DFT results

ScRhCuAu (Pmmm, #47) | r2SCAN+SOC | formation energy: -0.67 eV/atom
Pt$_{2}$ZnGa$_{2}$ (P-3m1, #164) | WC | formation energy: -0.56 eV/atom
CaBa3 (Fm-3m) | HSE06 (remark: doubtful: it includes the strain energy of another functional's geometry) | formation energy: 0.03 eV/atom
TaMo$_{5}$Ir$_{2}$ (P-4m2, #115) | OFR2 (remark: doubtful: it includes the strain energy of another functional's geometry) | formation energy: -0.17 eV/atom
CsCaLaI$_{6}$ (P312, #149) | r2SCAN+SOC | formation energy: -1.95 eV/atom
Bi$_{3}$SbSe$_{6}$ (R3m, #160) | HSE06+D3(BJ) | formation energy: -0.38 eV/atom
Ti$_{3}$MoAl$_{2}$ (P4/mmm, #123) | PET-MAD-S 1.6 (machine-learned potential) | formation energy: -0.36 eV/atom
W3VCN (Imm2) | PBEsol | formation energy: -0.32 eV/atom
CuSiPS (R3m, #160) | PBEsol | formation energy: -0.37 eV/atom
AgCuIn$_{2}$Te$_{4}$ (I-42m, #121) | r2SCAN | formation energy: -0.37 eV/atom
V$_{3}$B$_{4}$ (Immm, #71) | r2SCAN | formation energy: -0.88 eV/atom [measured: formation enthalpy = -486.6 kJ/mol (298 K)]
PdSn (P6$_{3}$/mmc, #194) | r2SCAN | formation energy: -0.49 eV/atom